Computed values

1. NH2/NH-terminated amorphous Si3N4 (4.3 NH2/nm², 4.3 NH/nm²), reaction N-H* + Mo(NtBu)2(NMe2)2 → N-Mo(NtBu)2(NMe2)* + HNMe2 (Mo(NtBu)2(NMe2)2 = bis(tert-butylimido)bis(dimethylamido)molybdenum) at a full inhibitor layer of acetic acid (bound by AcOH + NH2* → C2H3O2* + NH3; 4.3 per nm²), less one molecule per cell,, 1.16 nm² surface unit cell, gas-phase pressure of 10 Pa: transition-state theory on rev-vdW-DF2//r2SCAN+rVV10 (remark: not checked against measurements; an unconfirmed saddle; its edge-sharing tetrahedra may be unusually reactive; one patch of a glass that a learned potential made; the separated products may be too high; the slab has a lower form; with estimated vibrations) log10 of the net rate per site in s⁻¹ at 150 °C, ignoring competing reactions -18.3, log10 of the net rate per site in s⁻¹ at 250 °C, ignoring competing reactions -16.1, log10 of the net rate per site in s⁻¹ at 350 °C, ignoring competing reactions -14.5
2. amorphous HfO2 with 6.7×10¹⁴ OH/cm², reaction [C4H9S]* + HfI4 → I* + [C4H9S]HfI3 at a full inhibitor layer of butanethiol (bound by BuSH + OH* → C4H9S* + H2O; 3.3 per nm²), less one molecule per cell,, 1.19 nm² surface unit cell, gas-phase pressure of 10 Pa: transition-state theory on rev-vdW-DF2//r2SCAN+rVV10 (remark: not checked against measurements; from a constrained structure, not a true saddle; in the adsorbed product the ligand only bridges to the surface; one patch of a glass that a learned potential made; with estimated vibrations) log10 of the net rate per site in s⁻¹ at 150 °C, ignoring competing reactions 2.9, log10 of the net rate per site in s⁻¹ at 250 °C, ignoring competing reactions 3.8, log10 of the net rate per site in s⁻¹ at 350 °C, ignoring competing reactions 3.8
3. clean (110) facet of Mo, reaction [C5H14NSi]* + Ru(EtCp)2 → EtCp* + [C5H14NSi]Ru(EtCp)* (Ru(EtCp)2 = bis(ethylcyclopentadienyl)ruthenium) at a full inhibitor layer of (dimethylamino)trimethylsilane (bound by SiMe3(NMe2) → SiC5H14N* + ½ H2; 2.0 per nm²), 1.54 nm² surface unit cell, gas-phase pressure of 10 Pa: transition-state theory on optB88-vdW//r2SCAN+rVV10 (remark: not checked against measurements; from a constrained structure, not a true saddle; the final products' energy is unknown; with estimated vibrations) log10 of the net rate per site in s⁻¹ at 150 °C, ignoring competing reactions -43.0, log10 of the net rate per site in s⁻¹ at 250 °C, ignoring competing reactions -35.1, log10 of the net rate per site in s⁻¹ at 350 °C, ignoring competing reactions -29.7
4. clean (111) facet of Cu, reaction Hf(NO3)4 → HfN4O12* (with its ring open) at a full inhibitor layer of butanethiol (bound by BuSH → C4H9S* + ½ H2; 6.1 per nm²), 1.48 nm² surface unit cell, gas-phase pressure of 10 Pa: transition-state theory on optB88-vdW//r2SCAN+rVV10 (remark: not checked against measurements; a higher saddle may lie on the way; a product has no bond to the surface, and might desorb; a surface atom is drawn up, over an unknown barrier; an unconfirmed saddle; with estimated vibrations) log10 of the net rate per site in s⁻¹ at 150 °C, ignoring competing reactions -18.8, log10 of the net rate per site in s⁻¹ at 250 °C, ignoring competing reactions -15.5, log10 of the net rate per site in s⁻¹ at 350 °C, ignoring competing reactions -14.3
5. amorphous SiO2 with 4.1×10¹⁴ OH/cm², reaction Mo(cht)(CO)3 → Mo(cht)(CO)2* + CO (Mo(cht)(CO)3 = tricarbonyl(cycloheptatriene)molybdenum), 1.45 nm² surface unit cell, gas-phase pressure of 10 Pa: transition-state theory on HSE06-D3(BJ)//r2SCAN+rVV10 (remark: r2SCAN+rVV10 missed its lab check on sticking probabilities; one patch of a glass that a learned potential made; the slab has a lower form) log10 of the net rate per site in s⁻¹ at 150 °C, ignoring competing reactions -8.7, log10 of the net rate per site in s⁻¹ at 250 °C, ignoring competing reactions -7.2, log10 of the net rate per site in s⁻¹ at 350 °C, ignoring competing reactions -6.3, log10 of the net rate per site in s⁻¹ at 450 °C, ignoring competing reactions -5.5
6. amorphous Al2O3 with 7.2×10¹⁴ OH/cm², reaction O-H* + Mo(PhEt)2 → O-Mo(PhEt)(PhEt·H)* (Mo(PhEt)2 = bis(ethylbenzene)molybdenum) at a full inhibitor layer of ethanol (bound by EtOH + OH* → C2H5O* + H2O; 5.4 per nm²), less one molecule per cell,, 1.11 nm² surface unit cell, gas-phase pressure of 10 Pa: transition-state theory on optB88-vdW//r2SCAN+rVV10 (remark: not checked against measurements; a spectator ligand has slipped on or left its metal; an unconfirmed saddle; crowded by its periodic images; one patch of a glass that a learned potential made; the product can fall back, so it assumes a further step that takes 1 s; the slab has a lower form; with estimated vibrations) log10 of the net rate per site in s⁻¹ at 150 °C, ignoring competing reactions -30.0, log10 of the net rate per site in s⁻¹ at 250 °C, ignoring competing reactions -27.2, log10 of the net rate per site in s⁻¹ at 350 °C, ignoring competing reactions -25.4
7. amorphous TiO2 with 4.1×10¹⁴ OH/cm², reaction O-H* + Hf(NMe2)4 → O-Hf(NMe2)3* + HNMe2 (Hf(NMe2)4 = tetrakis(dimethylamido)hafnium) at a full inhibitor layer of aniline (bound by aniline + OH* → C6H6N* + H2O; 2.7 per nm²), 1.46 nm² surface unit cell, gas-phase pressure of 10 Pa: transition-state theory on optB88-vdW//r2SCAN+rVV10 (remark: not checked against measurements; a surface atom is drawn up, over an unknown barrier; one patch of a glass that a learned potential made; with estimated vibrations) log10 of the net rate per site in s⁻¹ at 150 °C, ignoring competing reactions -1.5, log10 of the net rate per site in s⁻¹ at 250 °C, ignoring competing reactions 2.2, log10 of the net rate per site in s⁻¹ at 350 °C, ignoring competing reactions 3.7
8. (0001) facet of hexagonal La2O3 bearing 10.0 hydroxyl (OH) groups per square nanometer, reaction O-H* + SiMe3(NMe2) → O-SiMe3* + HNMe2 (SiMe3(NMe2) = (dimethylamino)trimethylsilane), 1.20 nm² surface unit cell, gas-phase pressure of 10 Pa: transition-state theory on rev-vdW-DF2//r2SCAN+rVV10 (remark: this method missed its lab check on sticking probabilities; the slab has a lower form; the surface has many forms, and lower ones may exist) log10 of the net rate per site in s⁻¹ at 150 °C, ignoring competing reactions -8.3, log10 of the net rate per site in s⁻¹ at 250 °C, ignoring competing reactions -7.3, log10 of the net rate per site in s⁻¹ at 350 °C, ignoring competing reactions -6.7, log10 of the net rate per site in s⁻¹ at 450 °C, ignoring competing reactions -6.2
9. wurtzite CoO(0001) with 5.7 bridging OH per nm² (a model of cobalt's native oxide), reaction O-H* + HfCl4 → O-HfCl3* + HCl at a full inhibitor layer of acetic acid (bound by AcOH + OH* → C2H3O2* + H2O; 5.7 per nm²), less one molecule per cell,, 1.40 nm² cell, gas at 10 Pa: transition-state theory on HSE06-D3(BJ)//r2SCAN+rVV10 (remark: not checked against measurements; from a constrained structure, not a true saddle; the products lie above the transition state; with estimated vibrations) log10 of the net rate per site in s⁻¹ at 150 °C, ignoring competing reactions -1.7, log10 of the net rate per site in s⁻¹ at 250 °C, ignoring competing reactions 1.7, log10 of the net rate per site in s⁻¹ at 350 °C, ignoring competing reactions 3.7
10. clean (110) facet of W, reaction AlMe3 → AlMe2* + Me* (AlMe3 = trimethylaluminium) at a full inhibitor layer of (dimethylamino)trimethylsilane (bound by SiMe3(NMe2) → SiC5H14N* + ½ H2; 2.0 per nm²), less one molecule per cell,, 1.48 nm² surface unit cell, gas-phase pressure of 10 Pa: transition-state theory on r2SCAN+rVV10 (remark: not checked against measurements; the product can fall back, so it assumes a further step that takes 1 s; with estimated vibrations) log10 of the net rate per site in s⁻¹ at 150 °C, ignoring competing reactions 4.5, log10 of the net rate per site in s⁻¹ at 250 °C, ignoring competing reactions 4.2, log10 of the net rate per site in s⁻¹ at 350 °C, ignoring competing reactions 3.7
11. clean (0001) facet of Ru, reaction AlEt3 → AlEt2* + Et* (AlEt3 = triethylaluminium) at a full inhibitor layer of aniline (bound by aniline → C6H6N* + ½ H2; 1.9 per nm²), less one molecule per cell,, 1.57 nm² surface unit cell, gas-phase pressure of 10 Pa: transition-state theory on rev-vdW-DF2//r2SCAN+rVV10 (remark: not checked against measurements; an unconfirmed saddle; the product can fall back, so it assumes a further step that takes 1 s; with estimated vibrations) log10 of the net rate per site in s⁻¹ at 150 °C, ignoring competing reactions 2.8, log10 of the net rate per site in s⁻¹ at 250 °C, ignoring competing reactions 2.2, log10 of the net rate per site in s⁻¹ at 350 °C, ignoring competing reactions 1.9
12. clean (001) surface of C54-type TiSi2, reaction Ru(tmm)(CO)3 → Ru(tmm)(CO)2* + CO* (with further changes of bonds; Ru(tmm)(CO)3 = tricarbonyl(trimethylenemethane)ruthenium), 1.57 nm² surface unit cell, gas-phase pressure of 10 Pa: transition-state theory on r2SCAN+rVV10 (remark: this method missed its lab check on sticking probabilities; a higher saddle may lie on the way; other bonds change too; the slab has a lower form; with estimated vibrations) log10 of the net rate per site in s⁻¹ at 150 °C, ignoring competing reactions 4.2, log10 of the net rate per site in s⁻¹ at 250 °C, ignoring competing reactions 4.2, log10 of the net rate per site in s⁻¹ at 350 °C, ignoring competing reactions 4.1, log10 of the net rate per site in s⁻¹ at 450 °C, ignoring competing reactions 4.1
13. pristine (100) surface of TiN, reaction Mo(NMe2)4 → C8H23MoN4* + H* (by C-H scission, on the surface's metal atoms; Mo(NMe2)4 = tetrakis(dimethylamido)molybdenum) at a full inhibitor layer of acetic acid (bound by AcOH → C2H3O2* + ½ H2; 5.6 per nm²), 1.78 nm² surface unit cell, gas-phase pressure of 10 Pa: transition-state theory on r2SCAN+rVV10 (remark: not checked against measurements; from a constrained structure, not a true saddle; its electronic state is in doubt; the final products' energy is unknown; with estimated vibrations) log10 of the net rate per site in s⁻¹ at 150 °C, ignoring competing reactions -40.2, log10 of the net rate per site in s⁻¹ at 250 °C, ignoring competing reactions -33.8, log10 of the net rate per site in s⁻¹ at 350 °C, ignoring competing reactions -29.5
14. hydroxylated monoclinic ZrO2 (-111) surface with a bridging OH density of 4.5 nm⁻², reaction OH* + BuPO3H2 → O2P(OH)Bu* + H2O (BuPO3H2 = butylphosphonic acid), 1.33 nm² surface unit cell, gas-phase pressure of 10 Pa: transition-state theory on r2SCAN+rVV10 (remark: this method missed its lab check on sticking probabilities; an upper limit; includes a rearrangement of the surface; no saddle was found; with estimated vibrations) log10 of the net rate per site in s⁻¹ at 150 °C, ignoring competing reactions 4.3, log10 of the net rate per site in s⁻¹ at 250 °C, ignoring competing reactions 4.3, log10 of the net rate per site in s⁻¹ at 350 °C, ignoring competing reactions 4.3, log10 of the net rate per site in s⁻¹ at 450 °C, ignoring competing reactions 4.2
15. amorphous Ta2O5 with 4.7×10¹⁴ OH/cm², reaction BuPO3H2 → O2P(OH)Bu* + H* (by O-H scission; BuPO3H2 = butylphosphonic acid), 1.27 nm² surface unit cell, gas-phase pressure of 10 Pa: transition-state theory on optB88-vdW//r2SCAN+rVV10 (remark: r2SCAN+rVV10 missed its lab check on sticking probabilities; one patch of a glass that a learned potential made; the product can fall back, so it assumes a further step that takes 1 s; the slab has a lower form; with estimated vibrations) log10 of the net rate per site in s⁻¹ at 150 °C, ignoring competing reactions -3.2, log10 of the net rate per site in s⁻¹ at 250 °C, ignoring competing reactions -2.5, log10 of the net rate per site in s⁻¹ at 350 °C, ignoring competing reactions -2.0, log10 of the net rate per site in s⁻¹ at 450 °C, ignoring competing reactions -3.2
16. clean (0001) facet of Co, reaction [C2H5O]* + MoO2Cl2 → Cl* + [C2H5O]MoO2Cl at a full inhibitor layer of ethanol (bound by EtOH → C2H5O* + ½ H2; 5.4 per nm²), 1.47 nm² surface unit cell, gas-phase pressure of 10 Pa: transition-state theory on optB88-vdW//r2SCAN+rVV10 (remark: not checked against measurements; from a constrained structure, not a true saddle; the adsorbed precursor is ionized, so this holds only at about one per cell; the separated products may be too high; the top may be a constrained point on the way into the layer; with estimated vibrations) log10 of the net rate per site in s⁻¹ at 250 °C, ignoring competing reactions 1.8, log10 of the net rate per site in s⁻¹ at 400 °C, ignoring competing reactions 1.4, log10 of the net rate per site in s⁻¹ at 550 °C, ignoring competing reactions 1.3